Task: estimate the B3LYP-D4/C-PCM with no outer waters result for aqueous [YF4(H2O)3]⁻ (distorted capped trigonal prismatic, singlet).
Answer: length of the shortest Y–F bond 2.139 angstrom, Y–F bond length (max) 2.253 angstrom, shortest yttrium–water bond length 2.474 angstrom and longest Y–O(aqua) distance 2.594 angstrom